Computed values

DFT-LDA run on α-bismuth, +1.6% equibiaxial strain in (11-20) finished: calculated VBM–CBM gap = 0.00 eV [experimental value: unstrained Bi (R-3m): smallest direct gap 0.01 eV (0 K, L-point gap of a semimetal, indirect band overlap)]
SevenNet-l3i5 (machine-learned potential) run on MgZn4Se5 in I-4 finished: G_VRH = 18.48 GPa, aggregate Young's modulus Y (VRH) = 49.76 GPa, elastic stiffness coefficient c11 = 73.76 GPa, elastic stiffness coefficient c12 = 40.88 GPa, elastic stiffness coefficient c13 = 46.75 GPa, elastic stiffness coefficient c33 = 68.52 GPa
HSE06 hybrid DFT run on NiRh2 in Immm, using the IrRh2 cell parameters finished: total magnetic moment per atom = 1.18 μB per atom
r2SCAN meta-GGA run on CsRbTe2 in Pmc2_1, -2% equibiaxial strain in (001) finished: E(ε) − E(0) = 2.686 meV atom⁻¹, mean in-plane stress σ_∥ (positive = tensile) = -0.525 GPa